DFT results

[r2SCAN] Fe13Co3 in Amm2: partial DOS of Fe 3d states at EF per eV and Fe atom = 0.43, partial DOS of Co 3d states at EF per eV and Co atom = 0.21
[r2SCAN] Pt2Au7 in P-62m: partial DOS of Pt 5d states at EF per eV and Pt atom = 0.55, partial DOS of Au 5d states at EF per eV and Au atom = 0.11
[r2SCAN] YFe2Al9 in I4_1/amd: partial DOS of Y 4d states at EF per eV and Y atom = 0.77, partial DOS of Fe 3d states at EF per eV and Fe atom = 0.94, partial DOS of Al 3p states at EF per eV and Al atom = 0.21
[r2SCAN] Nb6InSb in Pm-3: partial DOS of Nb 4d states at EF per eV and Nb atom = 1.37, partial DOS of In 5s states at EF per eV and In atom = 0.032, partial DOS of In 5p states at EF per eV and In atom = 0.49, partial DOS of Sb 5s states at EF per eV and Sb atom = 0.031, partial DOS of Sb 5p states at EF per eV and Sb atom = 0.19
[r2SCAN+U] MnRhAsO6 in P-31c: partial DOS of Mn 3d states at EF per eV and Mn atom = 0.62, partial DOS of Rh 4d states at EF per eV and Rh atom = 1.18, partial DOS of As 4s states at EF per eV and As atom = 0.015, partial DOS of As 4p states at EF per eV and As atom = 0.029, partial DOS of O 2p states at EF per eV and O atom = 0.29
[r2SCAN] Y8P3NSe3 in R-3m: partial DOS of Y 4d states at EF per eV and Y atom = 0.79, partial DOS of P 3p states at EF per eV and P atom = 0.088, partial DOS of N 2p states at EF per eV and N atom = 0.040, partial DOS of Se 4p states at EF per eV and Se atom = 0.081
[r2SCAN] Zr3Co2Ga3 in Cmcm: partial DOS of Zr 4d states at EF per eV and Zr atom = 0.67, partial DOS of Co 3d states at EF per eV and Co atom = 0.76, partial DOS of Ga 4s states at EF per eV and Ga atom = 0.019, partial DOS of Ga 4p states at EF per eV and Ga atom = 0.26
[r2SCAN] AgPd3Se6 in P2_1/m: partial DOS of Ag 4d states at EF per eV and Ag atom = 0.071, partial DOS of Pd 4d states at EF per eV and Pd atom = 0.22, partial DOS of Se 4p states at EF per eV and Se atom = 0.26
[r2SCAN] Sc2AgC in R-3m: partial DOS of Sc 3d states at EF per eV and Sc atom = 0.46, partial DOS of Ag 4d states at EF per eV and Ag atom = 0.044, partial DOS of C 2p states at EF per eV and C atom = 0.11
[r2SCAN+U] BaFe2IrO6(O2) in C2/m: partial DOS of Ba 5d states at EF per eV and Ba atom = 0.009, partial DOS of Fe 3d states at EF per eV and Fe atom = 0.010, partial DOS of Ir 5d states at EF per eV and Ir atom = 0.30, partial DOS of O 2p states at EF per eV and O atom = 0.062
[r2SCAN] CsAg2CeF8 in I422: partial DOS of Ag 4d states at EF per eV and Ag atom = 2.72, partial DOS of Ce 5d states at EF per eV and Ce atom = 0.089, partial DOS of Ce 4f states at EF per eV and Ce atom = 0.84, partial DOS of F 2p states at EF per eV and F atom = 0.30
[r2SCAN] NiAl6Si2 in P-62m: partial DOS of Ni 3d states at EF per eV and Ni atom = 0.29, partial DOS of Al 3p states at EF per eV and Al atom = 0.21, partial DOS of Si 3p states at EF per eV and Si atom = 0.17
[r2SCAN] HfZrPt6 in P6_3/mmc: partial DOS of Hf 5d states at EF per eV and Hf atom = 0.050, partial DOS of Zr 4d states at EF per eV and Zr atom = 0.072, partial DOS of Pt 5d states at EF per eV and Pt atom = 0.064
[r2SCAN] TiRh3 in P63/mmc: partial DOS of Ti 3d states at EF per eV and Ti atom = 0.76, partial DOS of Rh 4d states at EF per eV and Rh atom = 0.61
[r2SCAN] Ta14VW in Cmmm: partial DOS of Ta 5d states at EF per eV and Ta atom = 0.90, partial DOS of V 3d states at EF per eV and V atom = 1.03, partial DOS of W 5d states at EF per eV and W atom = 0.52
[r2SCAN] Ti2Rh2Zn3 in C2/m: partial DOS of Ti 3d states at EF per eV and Ti atom = 0.80, partial DOS of Rh 4d states at EF per eV and Rh atom = 0.15, partial DOS of Zn 3d states at EF per eV and Zn atom = 0.009
[r2SCAN+rVV10] Y4As3 in R-3m: partial DOS of Y 4d states at EF per eV and Y atom = 0.68, partial DOS of As 4s states at EF per eV and As atom = 0.002, partial DOS of As 4p states at EF per eV and As atom = 0.049
[r2SCAN] Ga3Al4 in Immm: partial DOS of Ga 4s states at EF per eV and Ga atom = 0.12, partial DOS of Ga 4p states at EF per eV and Ga atom = 0.24, partial DOS of Al 3p states at EF per eV and Al atom = 0.22
[r2SCAN] ScRh5Zn4 in P4/mmm: partial DOS of Sc 3d states at EF per eV and Sc atom = 0.19, partial DOS of Rh 4d states at EF per eV and Rh atom = 0.56, partial DOS of Zn 3d states at EF per eV and Zn atom = 0.018
[r2SCAN] WAlGe in P3_212: partial DOS of W 5d states at EF per eV and W atom = 1.36, partial DOS of Al 3p states at EF per eV and Al atom = 0.17, partial DOS of Ge 4s states at EF per eV and Ge atom = 0.026, partial DOS of Ge 4p states at EF per eV and Ge atom = 0.12
[r2SCAN] TaW5Mo2 in Pbam: partial DOS of Ta 5d states at EF per eV and Ta atom = 0.24, partial DOS of W 5d states at EF per eV and W atom = 0.30, partial DOS of Mo 4d states at EF per eV and Mo atom = 0.39
[r2SCAN+rVV10] Ac4ThP5 in I4/m: partial DOS of Ac 6d states at EF per eV and Ac atom = 0.33, partial DOS of Ac 5f states at EF per eV and Ac atom = 0.041, partial DOS of Th 6d states at EF per eV and Th atom = 0.31, partial DOS of Th 5f states at EF per eV and Th atom = 0.12, partial DOS of P 3p states at EF per eV and P atom = 0.053
[r2SCAN] YCo2Ge4 in Pnma: partial DOS of Y 4d states at EF per eV and Y atom = 0.24, partial DOS of Co 3d states at EF per eV and Co atom = 0.48, partial DOS of Ge 4s states at EF per eV and Ge atom = 0.037, partial DOS of Ge 4p states at EF per eV and Ge atom = 0.15
[r2SCAN] Ca2AuGa in P2_1/m: partial DOS of Ca 3d states at EF per eV and Ca atom = 0.48, partial DOS of Au 5d states at EF per eV and Au atom = 0.094, partial DOS of Ga 4s states at EF per eV and Ga atom = 0.030, partial DOS of Ga 4p states at EF per eV and Ga atom = 1.22